DFT results

Crystal & Space group & System & Theory & Result \\
\hline
PrCu2Sn2 & P4/nmm & - & PBEsol & electronic DOS in a window of about ±0.2 eV centered on the Fermi energy 1.883 states/eV per atom; spin polarization around the Fermi energy 79.69 %; max. atomic spin moment ms 2.138 Bohr magnetons \\
EuZn2Ga2 & P4/nmm & - & HISS & calculated band gap Eg 0.0 eV \\
Ti3CoZn2 & P4/mmm & - & TASK & calculated band gap Eg 0.0 eV \\
Cr3RuV4 & No. 47 & - & PBEsol & bulk modulus B 252 GPa \\
AlC2HfTa2 & No. 194 & substitutional Ge impurity at the C site, 1 in 16 & HSE12s & electronic DOS in a window of about ±0.4 eV centered on the Fermi energy 0.241 states/eV per atom \\
LuCuAs2 & P4/nmm & - & r²SCAN & volume per atom 18 Å³ per atom \\
InIr2Ti & No. 139 & substitutional Hf impurity at the Ti site, 12.5% Hf & HSE06 & electronic DOS in a window of about ±0.4 eV centered on the Fermi energy 0.212 states/eV per atom \\
Mo2AlN & P63/mmc & neutral Al-on-Mo antisite, 32-atom cell & r²SCAN & average outward displacement of the defect's nearest neighbors 0.008 Å; largest displacement of a host atom 0.049 Å \\